Simulation summary

Calculations on As₂Te₃O₁₁ (No. 2) with r2SCAN with spin–orbit coupling yield a r2SCAN band gap with spin-orbit coupling of 3.75 eV.
With r2SCAN meta-GGA, we obtain for La₅Sn₃I (No. 193) a magnetization M of 0.22 Bohr magnetons per atom.
With r2SCAN meta-GGA, we obtain for Hf2Mo3Si (P63/mmc) a Hf-5d N(EF) per eV per Hf atom of 0.74, a Mo-4d N(EF) per eV per Mo atom of 0.60 and a Si-3p N(EF) per eV per Si atom of 0.21.
Calculations on AgCuSbS₄ (No. 74) with r2SCAN meta-GGA yield an Ag-4d N(EF) per eV per Ag atom of 0.029, a Cu-3d N(EF) per eV per Cu atom of 0.13, a Sb-5s N(EF) per eV per Sb atom of 0.066, a Sb-5p N(EF) per eV per Sb atom of 0.008 and a S-3p N(EF) per eV per S atom of 0.12.
Calculations on Cu₂FeV₃(PO₄)₆ (No. 1) with r2SCAN+U yield a calculated band gap of the insulating spin channel of 1.44 eV.
With r2SCAN meta-GGA, we obtain for NbV₂Co₉ (No. 123) a mean Nb Bader volume of 12.0 Å³, a mean V Bader volume of 9.0 Å³ and a mean Co Bader volume of 11.6 Å³.
Calculations on W₂Fe₃Pt₄ (No. 12) with r2SCAN meta-GGA yield an absolute local spin moment on W including SOC of 0.57 Bohr magnetons and a net spin moment with SOC of 7.11 μB per formula unit.
Calculations on RbBe2AlF8 (R-3m) with r2SCAN meta-GGA yield a cell volume per atom of 14.2 Å³ per atom.
Calculations on Ca₂NCl (No. 166) with r2SCAN meta-GGA yield a B0 of 65 GPa.
With r2SCAN meta-GGA, we obtain for Y₅Sn₃ (No. 193) an optical reflectivity R at 450 nm of 45 %, an optical reflectivity R at 550 nm of 48 %, an optical reflectivity R at 633 nm of 50 % and an optical reflectivity R at 650 nm of 50 %.
With r2SCAN meta-GGA, we obtain for YMgPtAg (No. 216) a B0 of 94 GPa.
Calculations on BaPt₃P (No. 129) with r2SCAN meta-GGA yield a Ba 5p orbital occupancy per atom of 6.0, a barycentre of the filled part of the Ba 5p band referenced to the Fermi energy of -12.76 eV, a Pt 5d orbital occupancy per atom of 9.1, a barycentre of the filled part of the Pt 5d band referenced to the Fermi energy of -3.13 eV, a P 3p orbital occupancy per atom of 3.7 and a barycentre of the filled part of the P 3p band referenced to the Fermi energy of -5.01 eV.
Calculations on KTl₂WCl₈ (No. 10) with r2SCAN+U+rVV10 yield a mh at 4° to [001] of 0.58 m₀, a hole effective mass along [010] of 1.1 m₀ and a mh at 4° to the (100) plane normal of 6.0 m₀.
Calculations on Tl₂U₂S₅ (No. 64) with r2SCAN+rVV10 shifted to the HSE06 gap yield a calculated absorption threshold measured from the band-gap energy of 0.11 eV, a threshold energy for direct absorption of 10 per micrometer of 2.55 eV, a direct absorption coefficient at 589 nm of 7.8 per μm and a η_max of an ideal 0.5 μm thick solar cell (direct transitions only) of 24.0 %.
With r2SCAN+rVV10, we obtain for Cs3AuSe2 (R-3c) a Cs 5p orbital occupancy per atom of 6.0, an occupied Cs 5p band centre relative to the VBM of -8.55 eV, an Au 5d orbital occupancy per atom of 9.6, an occupied Au 5d band centre relative to the VBM of -3.13 eV, a Se 4p orbital occupancy per atom of 5.2 and an occupied Se 4p band centre relative to the VBM of -1.19 eV.
With r2SCAN+U, we obtain for BaSr₄Fe₅O₁₅ (No. 123) a second-order elastic constant C11 of 277 GPa, a second-order elastic constant C12 of 106 GPa, a second-order elastic constant C13 of 103 GPa, a second-order elastic constant C33 of 274 GPa, a second-order elastic constant C44 of 111 GPa and a second-order elastic constant C66 of 113 GPa.
Calculations on jarosite-type KFe₃(SeO₄)₂(OH)₆ with r2SCAN+U yield an average electron effective mass of 6.80 m₀.
With r2SCAN meta-GGA, we obtain for LaWGe₃ (No. 194) a CIELAB lightness of 76, a CIELAB red-green coordinate a* of -1, a b* of -3 and a CIELAB chroma of 3.
Calculations on In₄Se₃S (No. 186) with r2SCAN+rVV10 yield an average QTAIM charge of In of 0.80 e, an average QTAIM charge of Se of -0.76 e and an average QTAIM charge of S of -0.91 e.
Calculations on LaTiSi₃ (No. 194) with r2SCAN meta-GGA yield a real part of the dielectric function at 633 nm of 7.6 and an imaginary permittivity ε″ at 633 nm of 17.
Calculations on AgNiTe (No. 129) with r2SCAN meta-GGA yield a mean Ag Bader volume of 18.6 Å³, a mean Ni Bader volume of 11.9 Å³ and a mean Te Bader volume of 25.4 Å³.
Calculations on CaPt₂ZnAl (No. 119) with r2SCAN meta-GGA yield a cell volume per atom of 18.6 Å³ per atom.
With r2SCAN meta-GGA, we obtain for AgTeOF₃ (No. 86) a mean Ag Bader volume of 19.7 Å³, a mean Te Bader volume of 15.4 Å³, a mean O Bader volume of 13.3 Å³ and a mean F Bader volume of 13.5 Å³.
Calculations on Hf₄GaC₂Sb (No. 187) with r2SCAN meta-GGA yield an unscreened Drude plasma energy of 4.35 eV, a minimum unscreened ħω_p over polarizations of 2.41 eV, a ħω of the lowest plasmon of 19.13 eV, a −Re(ε)/Im(ε) at a wavelength of 633 nm of 0.17, a solar absorptance of an opaque sample of 42 % and a visible light transmittance of a 10 nm film of 31 %.